Simulation summary

We ran r2SCAN+rVV10 on K2Zn21Se22 in #1 and found that its mean atomic volume is 22.8 A^3/atom.

We ran r2SCAN+rVV10 on CrTa5Te4 in #65 and found that its density is 11.21 g cm⁻³, its energy above the convex hull of competing phases is 171 meV/atom, its cohesion energy is 5.71 eV/atom and its N(E_F) is 0.42 per eV per atom.